Computed values

InAlTe3 (space group Cc) was studied in r2SCAN, where its me* equals 0.27 m_0.